DFT results

When CaSe₂ [I4/mcm, no. 140] (600 K) is calculated with r2SCAN meta-GGA, the intragranular κ_lat along the a axis (grain size 100 nm) is 1.5 W/mK, the b-axis κ_ph within one 100 nm crystallite is 1.5 W/mK and the c-axis lattice thermal conductivity of a single 100 nm grain is 1.1 W/mK.

When holes in SrSnSe2 [Cm] is calculated with HSE06 + spin-orbit coupling, the Seebeck coefficient at 600 K and a carrier concentration of 1e+18 cm⁻³ is 406 uV/K, the Seebeck coefficient at 600 K and a carrier concentration of 1e+19 cm⁻³ is 220 uV/K and the Seebeck coefficient at 600 K and a carrier concentration of 1e+20 cm⁻³ is 99 uV/K.

When CaSb₂F₁₂ [P-1, no. 2] is calculated with r2SCAN+rVV10 and r2SCAN, the frequency of the strongest IR mode is 596 1/cm, the highest infrared intensity among the vibrational modes is 450 km/mol, the IR intensity summed over all modes is 2973 km/mol and the wavenumber of the highest-lying longitudinal polar phonon is 721 1/cm.

We ran r2SCAN meta-GGA on NaNbO₃ (sodium niobate) [R3c, no. 161] (600 K) and found that its 50% thermal conductivity accumulation frequency at 100 nm grain size is 102 1/cm and its 90% thermal conductivity accumulation frequency at 100 nm grain size is 399 1/cm.